Computed values

zinc-blende CdTe in F-43m, cubic, -2% biaxial strain in the (110) plane
functional: DD-RSH-CAM
calculated minimum direct band gap: 1.702 eV
experiment: unstrained CdTe (F-43m): band gap 1.5 eV (bulk)

ScCuS2 in R-3m
functional: PET-OMAD-S (machine-learned potential)
enthalpy of formation: -1.21 eV/atom

PbCaTe2 in R-3m, rhombohedral
functional: HISS
calculated minimum direct band gap: 2.244 eV

Ag8BC3 in Pm-3m, cubic
functional: r²SCAN
remark: doubtful: the cell and its end members may not have kept one structure
formation energy referenced to the Fm-3m phases of Ag2B and Ag2C: -1.300 meV per atom